DFT results

HgZn5Ni8Ge2 (Cmmm) was studied in r²SCAN, where its mean nearest-neighbour (NN) distance of mercury for a coordination number of 12 equals 2.660 angstrom. Within GGA-PBEsol, Mg2Au3Hg4 (C2/m) is found to have a mean nearest-neighbour (NN) distance of mercury for a coordination number of 12 of 3.035 angstrom.